Computed values

crystal & symmetry & case & method & remark & result \\
\hline
InGaZnO$_{4}$ (IGZO) & No. 10 & vacancy–Ga complex (VO–GaZn), with its cations ordered, on the O site with 3 In + 1 Zn neighbours at a mean 2.12 Å, net spin 0 μB at charge +3 and 1 μB at charge +2 & r2SCAN meta-GGA & one charge is never the lowest (negative U); the pair isn't bound at some charges; from an extrapolated curve; such values missed their lab check & Franck–Condon relaxation energy in charge state +2 after a vertical transition from charge state +3 0.67 eV; HR factor, q = +2, starting at the q = +3 geometry 26 \\
α-quartz SiO2 & P3221 & Bi on Si's site, net spin 1 μB at charge 0 and 0 μB at charge -1 & r2SCAN meta-GGA & such values missed their lab check & Franck–Condon relaxation energy in charge state 0 after a vertical transition from charge state -1 1.27 eV; Franck–Condon relaxation energy in charge state -1 after a vertical transition from charge state 0 1.19 eV \\
m-hafnium oxide & - & N-for-O substitution (NO), on the O site with 3 Hf neighbours at a mean 2.08 Å, net spin 0 μB at charge +1 and 1 μB at charge 0 & r2SCAN meta-GGA & one charge is never the lowest (negative U); a lower electronic state was found; from an extrapolated curve; such values missed their lab check & Franck–Condon relaxation energy in charge state 0 after a vertical transition from charge state +1 4.10 eV \\
beta-silicon nitride & - & N self-interstitial (N$_\text{i}$), net spin 1 μB at charge +2 and 0 μB at charge +1 & r2SCAN meta-GGA & one charge would lose its carrier to a band; from an extrapolated curve; such values missed their lab check & Franck–Condon relaxation energy in charge state +2 after a vertical transition from charge state +1 1.06 eV; HR factor, q = +2, starting at the q = +1 geometry 24 \\
zinc-blende SiGe & F-43m & Nb on Si's site, an ordered alloy, net spin 0 μB at charge +1 and 1 μB at charge 0 & DD-r²SCAN & such values missed their lab check & Franck–Condon relaxation energy in charge state +1 after a vertical transition from charge state 0 0.13 eV; Franck–Condon relaxation energy in charge state 0 after a vertical transition from charge state +1 0.47 eV \\
diamond cubic silicon & No. 227 & interstitial Au (Au$_\text{i}$), net spin 1 μB at charge 0 and 0 μB at charge -1, in a metastable form at charge 0 & HSE06 hybrid DFT & one charge is never the lowest (negative U); such values missed their lab check & Franck–Condon relaxation energy in charge state 0 after a vertical transition from charge state -1 0.41 eV \\
beta-gallium oxide & No. 12 & Te-for-O substitution (TeO), on the O site with 3 Ga neighbours at a mean 1.91 Å, net spin 0 μB at charge +4 and 1 μB at charge +3 & HISS & the same atoms are lower as another defect; a lower electronic state was found; one charge is never the lowest (negative U); an unsure charge correction; such values missed their lab check & Franck–Condon relaxation energy in charge state +4 after a vertical transition from charge state +3 2.20 eV \\
rutile (titanium dioxide) & - & Ag-for-Ti substitution (AgTi), net spin 0 μB at charge -1 and 1 μB at charge -2, in a metastable form at charge -2 & DD-r²SCAN & the spin is unsure; a lower electronic state was found; depends on the cell's size; such values missed their lab check & Franck–Condon relaxation energy in charge state -1 after a vertical transition from charge state -2 0.96 eV; HR factor, q = -1, starting at the q = -2 geometry 22; 1D effective phonon energy ħΩ, charge -1, -1/-2 CCD 36 meV; Franck–Condon relaxation energy in charge state -2 after a vertical transition from charge state -1 1.07 eV; HR factor, q = -2, starting at the q = -1 geometry 33; 1D effective phonon energy ħΩ, charge -2, -1/-2 CCD 27 meV \\
4H-silicon carbide & No. 186 & S-for-C substitution (SC), on the hexagonal site of C, net spin 1 μB at charge +1 and 0 μB at charge 0 & r2SCAN meta-GGA & such values missed their lab check & Franck–Condon relaxation energy in charge state +1 after a vertical transition from charge state 0 0.51 eV; HR factor, q = +1, starting at the q = 0 geometry 9.8; 1D effective phonon energy ħΩ, charge +1, +1/0 CCD 47 meV; Franck–Condon relaxation energy in charge state 0 after a vertical transition from charge state +1 0.29 eV; HR factor, q = 0, starting at the q = +1 geometry 5.1; 1D effective phonon energy ħΩ, charge 0, +1/0 CCD 46 meV \\
α-alumina & No. 167 & P-for-O substitution (PO), net spin 0 μB at charge +1 and 1 μB at charge 0 & DD-r²SCAN & a lower electronic state was found; such values missed their lab check & Franck–Condon relaxation energy in charge state +1 after a vertical transition from charge state 0 2.11 eV; Franck–Condon relaxation energy in charge state 0 after a vertical transition from charge state +1 3.43 eV \\
In4AsP3 & P-43m & Sn on P's site, an ordered alloy & DD-RSH-CAM & unreliable, as a larger cell changes the relaxation energy greatly; this method missed its lab check on levels & lattice relaxation energy for electron capture by the 0 charge state 0.21 eV; mean energy of the phonons coupled to electron capture by a center of charge 0 20 meV \\
C & Fd-3m & F on C's site, net spin 1 μB at charge 0 and 2 μB at charge -1 & HSE06 hybrid DFT & may be a broken-symmetry spin state; such values missed their lab check & Franck–Condon relaxation energy in charge state 0 after a vertical transition from charge state -1 0.08 eV; HR factor, q = 0, starting at the q = -1 geometry 1.3; 1D effective phonon energy ħΩ, charge 0, 0/-1 CCD 63 meV; Franck–Condon relaxation energy in charge state -1 after a vertical transition from charge state 0 0.07 eV; HR factor, q = -1, starting at the q = 0 geometry 1.2; 1D effective phonon energy ħΩ, charge -1, 0/-1 CCD 62 meV \\
HfZrO4 & Pc & Ga on Hf's site, net spin 1 μB at charge -2 and 0 μB at charge -3 & r2SCAN meta-GGA & one charge is never the lowest (negative U); the same atoms are lower as another defect; such values missed their lab check & Franck–Condon relaxation energy in charge state -2 after a vertical transition from charge state -3 1.53 eV; HR factor, q = -2, starting at the q = -3 geometry 62; 1D effective phonon energy ħΩ, charge -2, -2/-3 CCD 21 meV; 1D effective phonon energy ħΩ, charge -3, -2/-3 CCD 19 meV \\
zinc-blende GaAs & F-43m & Ti on Ga's site, net spin 1 μB at charge 0 and 2 μB at charge -1 & HSE06 hybrid DFT & such values missed their lab check & Franck–Condon relaxation energy in charge state 0 after a vertical transition from charge state -1 0.09 eV; HR factor, q = 0, starting at the q = -1 geometry 4.2; 1D effective phonon energy ħΩ, charge 0, 0/-1 CCD 19 meV; Franck–Condon relaxation energy in charge state -1 after a vertical transition from charge state 0 0.09 eV; HR factor, q = -1, starting at the q = 0 geometry 4.1; 1D effective phonon energy ħΩ, charge -1, 0/-1 CCD 19 meV \\
monoclinic zirconia & - & Os-for-Zr substitution (OsZr), net spin 2 μB at charge +2 and 3 μB at charge +1 & HISS & a lower electronic state was found; such values missed their lab check & Franck–Condon relaxation energy in charge state +2 after a vertical transition from charge state +1 1.33 eV; HR factor, q = +2, starting at the q = +1 geometry 33; 1D effective phonon energy ħΩ, charge +2, +2/+1 CCD 35 meV; Franck–Condon relaxation energy in charge state +1 after a vertical transition from charge state +2 1.98 eV; HR factor, q = +1, starting at the q = +2 geometry 73; 1D effective phonon energy ħΩ, charge +1, +2/+1 CCD 24 meV \\
w-aluminum nitride & - & Si-for-N substitution (SiN), net spin 1 μB at charge 0 and 0 μB at charge -1 & r2SCAN meta-GGA & such values missed their lab check & Franck–Condon relaxation energy in charge state 0 after a vertical transition from charge state -1 0.67 eV; HR factor, q = 0, starting at the q = -1 geometry 12; 1D effective phonon energy ħΩ, charge 0, 0/-1 CCD 45 meV; Franck–Condon relaxation energy in charge state -1 after a vertical transition from charge state 0 0.69 eV; HR factor, q = -1, starting at the q = 0 geometry 12; 1D effective phonon energy ħΩ, charge -1, 0/-1 CCD 46 meV \\
hexagonal lanthanum oxide & - & vacant O site (VO), on the O site with 6 La neighbours at a mean 2.73 Å, net spin 0 μB at charge 0 and 1 μB at charge -1 & r2SCAN meta-GGA & one charge is never the lowest (negative U); one charge would lose its carrier to a band; from an extrapolated curve; such values missed their lab check & Franck–Condon relaxation energy in charge state -1 after a vertical transition from charge state 0 0.75 eV; HR factor, q = -1, starting at the q = 0 geometry 23 \\
wurtzite gallium nitride & No. 186 & Cr-for-Ga substitution (CrGa), net spin 3 μB at charge 0 and 4 μB at charge -1 & r2SCAN meta-GGA & one charge would lose its carrier to a band; such values missed their lab check & Franck–Condon relaxation energy in charge state 0 after a vertical transition from charge state -1 0.60 eV; HR factor, q = 0, starting at the q = -1 geometry 10; 1D effective phonon energy ħΩ, charge 0, 0/-1 CCD 52 meV; Franck–Condon relaxation energy in charge state -1 after a vertical transition from charge state 0 0.49 eV; HR factor, q = -1, starting at the q = 0 geometry 9.0; 1D effective phonon energy ħΩ, charge -1, 0/-1 CCD 47 meV \\
diamond-cubic germanium & No. 227 & Ir substitutional (IrGe), net spin 0 μB at charge +1 and 1 μB at charge 0 & HSE06 hybrid DFT & such values missed their lab check & Franck–Condon relaxation energy in charge state +1 after a vertical transition from charge state 0 0.10 eV; HR factor, q = +1, starting at the q = 0 geometry 9.4; 1D effective phonon energy ħΩ, charge +1, +1/0 CCD 11 meV; Franck–Condon relaxation energy in charge state 0 after a vertical transition from charge state +1 0.06 eV; HR factor, q = 0, starting at the q = +1 geometry 5.5; 1D effective phonon energy ħΩ, charge 0, +1/0 CCD 11 meV \\
bixbyite indium oxide & - & H–vacancy complex (H$_\text{i}$–Va$_\text{O}$), net spin 1 μB at charge +2 and 0 μB at charge +1, in a metastable form at charge +1 & HISS & one charge is never the lowest (negative U); the pair isn't bound at some charges; from an extrapolated curve; such values missed their lab check & Franck–Condon relaxation energy in charge state +1 after a vertical transition from charge state +2 0.51 eV; HR factor, q = +1, starting at the q = +2 geometry 19 \\